First-principles data

formula	symmetry	system	method	remark	result	measured
GeScInS₄	R3m	-	rVV10	doubtful: the gap is so narrow that the bands may be inverted	effective mass of electrons 4.66 m0	-
hafnium zirconate	Pmmn	-	HSE06@PBE	-	theoretical lowest direct bandgap 6.305 eV	-
Al₈Te₄Se₃S	P3m1	-3.6% biaxial (0001) strain at constant perpendicular cell length	PBE+D3(BJ)	doubtful	effective mass of electrons 0.59 m0	-
Sb	Im-3m	-	PBEsol	-	B0 71 GPa	Sb (trigonal, R-3m): bulk modulus = 40.4 GPa (single crystal, 295 K, Reuss value from single-crystal elastic constants)
aluminium orthovanadate	P6₃mc	-	PBE	-	E_f -2.7 eV per atom	-
Ir₂GaAs	P6̄m2	-	PBEsol	-	E_f -0.2 eV per atom	-
LaBiFe₂O₆	R3	-0.8% equibiaxial strain in (0001)	r2SCAN	-	strain perpendicular to the (0001) plane 0.686 %	-
FePt₂Ni₉	P4/mmm	[001] axis strained by +2%, remaining dimensions unchanged	EAM (force field)	-	ΔE vs. the undeformed cell 3.202 meV atom⁻¹; longitudinal stress in uniaxial tension (+) or compression (−) 4.457 GPa	-
ZrMnCoAl	F4̄3m	-	PW91	-	net magnetization 0.2 μ_B/atom	-
InGaSTe	Pm	+0.8% biaxial strain in the (001) plane	r2SCAN	-	hole effective mass (harmonic mean over directions) 1.431 m0	-
Mg₃CdZn₂Se₆	P3m1	strained +1.12% in shear between [11̄00] and [0001]	PBE	-	hole effective mass (harmonic mean over directions) 0.451 m0; ΔE vs. the undeformed cell 0.159 meV atom⁻¹; shear stress σs 0.170 GPa	-
In₂Ga₂PSb₃	Amm2	+2.4% equibiaxial strain in (001)	PBE	-	volume per atom 32 Å^3/atom	-
hafnium titanate	R3̄m	-	HSE06	-	theoretical lowest direct bandgap 3.336 eV	-
CoPt₂Ni₂Si₄	P3m1	+1% uniaxial deformation along [0001]	PBE	-	density of electronic states g(E) within roughly 0.2 eV on either side of the Fermi level 0.492 states/eV per atom; ΔE vs. the undeformed cell 0.540 meV atom⁻¹; longitudinal stress in uniaxial tension (+) or compression (−) 1.176 GPa	-
Cd2HgTe3	I-4m2	-2.4% biaxial strain in the (001) plane	r2SCAN	-	volume per atom 35 Å^3/atom	-
RuIr2Co2	I4/mmm	-	PBEsol	-	calculated density 15.98 g/cm^3; average distance from each atom to its closest neighbor 2.538 Å; unit-cell parameter a 2.655 Å; c lattice constant 17.79 Å; average distance from the Ir site to its 12 nearest neighbors 2.637 Å	-
Mg₇MnAs₄	P4̄2m	P = 3 GPa	PBE	-	volume per atom 21 Å^3/atom	-
SrCoCO₂	P4/mmm	-	PBEsol	-	density of electronic states g(E) within roughly 0.2 eV on either side of the Fermi level 0.670 states/eV per atom; degree of spin polarisation around EF -49.34 %; maximum site-projected spin moment 0.784 μ_B	-
PtCu	P4mm	-3% uniaxial deformation along [100]	MEAM (force field)	-	volume per atom 13 Å^3/atom	-
Lu₂GaScSe₆	P6̄m2	-	PBEsol	doubtful: it includes the strain energy of another functional's geometry	E_f -1.3 eV per atom	-
wurtzite gallium monoarsenide	P6₃mc	+0.75% uniaxial deformation along [0001]	GW (G0W0@PBE)	-	theoretical lowest direct bandgap 1.095 eV	unstrained GaAs (zincblende, F-43m): band gap = 1.42 eV (298 K)
HgZn₂Sn	F4̄3m	P = 1 GPa	PBEsol	-	density of electronic states g(E) within roughly 0.2 eV on either side of the Fermi level 0.380 states/eV per atom; average Fermi velocity 11.48 10⁵ m/s	-
RuCoIrPtSi₈	Pmm2	-2.4% equibiaxial strain in (001)	PBEsol	-	longest Pt bond length in the first coordination shell 2.520 Å	-
Li₂VFeS₄	C2/m	-	PBEsol	-	unit-cell parameter a 13.07 Å; b lattice parameter 3.354 Å; c lattice constant 5.803 Å; calculated density 3.627 g/cm^3; average distance from each atom to its closest neighbor 2.347 Å; β (conventional cell) 116.4 deg	-